First-principles data

compound & case & theory & remark & result \\
\hline
adsorbed NH$_3$ on Si-terminated IrSi(011), with lattice axes ordered b < a < c & lateral cell area: 1.57 nm² & harmonic free energies on RPBE//rev-vdW-DF2 & not checked against measurements; rough, and ignores reactions & equilibrium coverage (200 °C, under 10 Pa of NH3) 0.0 per nm²; equilibrium coverage (300 °C, under 10 Pa of NH3) 0.0 per nm²; equilibrium coverage (400 °C, under 10 Pa of NH3) 0.0 per nm² \\
overlayer of atomic chlorine on the Sc/Si-terminated (010) surface of ScSi (lattice parameters c < a < b) & lateral cell area: 1.16 nm² & harmonic free energies on optB88-vdW//rev-vdW-DF2 & not checked against measurements; rough, and ignores reactions; a lower bound, as no denser layer was counted & equilibrium coverage (200 °C, under 10 Pa of Cl2) 10.3 per nm²; equilibrium coverage (300 °C, under 10 Pa of Cl2) 10.3 per nm²; equilibrium coverage (400 °C, under 10 Pa of Cl2) 10.3 per nm² \\
surface-bound CO on the (111) facet of platinum & lateral cell area: 1.29 nm² & harmonic free energies on RPBE//rev-vdW-DF2 & rough, and ignores reactions & equilibrium coverage (200 °C, under 10 Pa of CO) 4.7 per nm²; equilibrium coverage (300 °C, under 10 Pa of CO) 0.0 per nm²; equilibrium coverage (400 °C, under 10 Pa of CO) 0.0 per nm² \\
H adatom layer on the Si/Ti-terminated TiSi$_2$(131) slab (Strukturbericht C54, bulk lattice parameters a < b < c) & lateral cell area: 1.11 nm² & harmonic free energies on rev-vdW-DF2 & not checked against measurements; rough, and ignores reactions & equilibrium coverage (200 °C, under 10 Pa of H2) 0.0 per nm²; equilibrium coverage (300 °C, under 10 Pa of H2) 0.0 per nm²; equilibrium coverage (400 °C, under 10 Pa of H2) 0.0 per nm² \\